DFT results

A15 Nb3Rh by DFT-r2SCAN -> DOS at E_F 0.56 per eV per atom
Pa2InSb3 (space group P-4m2, no. 115) by r²SCAN+rVV10 -> DOS at E_F 0.50 per eV per atom
SrAuCrTe3 (space group P21/m, no. 11) by r²SCAN+rVV10 -> DOS at E_F 0.051 per eV per atom
LaMgAg2 (space group R-3m, no. 166) by DFT-r2SCAN -> DOS at E_F 0.81 per eV per atom
Ti6CoNi5 (space group C2/m) by DFT-r2SCAN -> DOS at E_F 0.75 per eV per atom
Sr2MnCu3Ge4 (space group P-4m2, no. 115) by DFT-r2SCAN -> DOS at E_F 0.32 per eV per atom
Sr2Ga2Al (space group C2/m) by DFT-r2SCAN -> DOS at E_F 0.48 per eV per atom
Cu5Zn7 (space group C2/m, no. 12) by DFT-r2SCAN -> DOS at E_F 0.25 per eV per atom
Y2NbRu2 (space group Immm, no. 71) by DFT-r2SCAN -> DOS at E_F 0.76 per eV per atom
PdGa5 (space group I4/mcm, no. 140) by DFT-r2SCAN -> DOS at E_F 0.20 per eV per atom
V6CrFe (space group Cmmm) by DFT-r2SCAN -> DOS at E_F 0.76 per eV per atom
Au2SnTe3 (space group C2/m, no. 12) by r²SCAN+rVV10 -> DOS at E_F 0.44 per eV per atom
Fe5Zn3 (space group Pmm2) by DFT-r2SCAN -> DOS at E_F 0.43 per eV per atom
CrCoH (space group Pmma, no. 51) by DFT-r2SCAN -> DOS at E_F 0.30 per eV per atom
RhPtBi4 (space group P21/c, no. 14) by r²SCAN+rVV10 -> DOS at E_F 0.65 per eV per atom
Li2La3Pb4 (space group C2/m) by DFT-r2SCAN -> DOS at E_F 0.43 per eV per atom